Calculated properties

1. one O2 molecule on free-standing monolayer 1H-MoS2 with a vacancy of one Mo and three of its S neighbours (cut from the upper face): HSE06-D3(BJ) on r2SCAN+rVV10 geometries (remark: r2SCAN+rVV10 missed its lab check on the few such cases measured; the defect has reconstructed, with an atom moved to another site; the molecule can also react with the sheet) adsorption energy in the physisorption well on the upper side, negative if bound -0.161 eV
2. adsorbed Si on the (111) surface of ferromagnetic Ni, silicon in the energetically favored site, area density 2.1 nm⁻²: r2SCAN+rVV10 on rescaled rev-vdW-DF2 geometries (remark: the same calculation in rev-vdW-DF2 missed its lab check on pure metals) adsorption energy of Si w.r.t. the bulk Si chemical potential, negative if exothermic -0.43 eV
3. N_ad on PtSi(011) (Si termination), lattice setting b < a < c, 1.3 × 10¹⁴ N atoms/cm², preferred site: rev-vdW-DF2 (remark: this method missed its lab check on pure metals; metastable, as a structure with a displaced host atom lies lower) N chemisorption energy (gas ref. NH3 − 3/2 H2, exothermic negative) 2.14 eV
4. atomic F on the Si/Ti-terminated C54-TiSi2(131) surface, axes a < b < c, 1.4 F atoms/nm², most stable site: rev-vdW-DF2 (remark: this method missed its lab check on pure metals) adsorption energy of F referenced to gaseous HF minus ½ H2, negative if exothermic -2.05 eV
5. one H2S molecule on free-standing monolayer h-BN with a 13-atom hole (the three rings about one B) whose 9 rim atoms each carry one H: r2SCAN+rVV10 (remark: r2SCAN+rVV10 missed its lab check on the few such cases measured) energy of the physisorbed state relative to the separated adsorbate and surface -0.320 eV
6. atomic P on the Ir(100) surface, 1.7 P atoms/nm², most stable site: r2SCAN+rVV10 on rescaled rev-vdW-DF2 geometries (remark: the same calculation in rev-vdW-DF2 missed its lab check on pure metals; the real surface reconstructs, unlike this one; not fully relaxed) P chemisorption energy (gas ref. PH3 − 3/2 H2, exothermic negative) -3.24 eV
7. clean (001) surface of GaAs in the β2(2×4) structure, reaction Sb2(g) → Sb2* (adsorption of a growth species), surface cell area 2.55 nm²: RPBE//r2SCAN+rVV10 (remark: not checked against measurements) adsorbate binding energy E_b (negative if bound) -0.82 eV
8. atomic P on the Ru(10-15) stepped surface, phosphorus in the energetically favored site, area density 1.0 nm⁻²: rev-vdW-DF2 (remark: this method missed its lab check on pure metals) P chemisorption energy (gas ref. PH3 − 3/2 H2, exothermic negative) -3.01 eV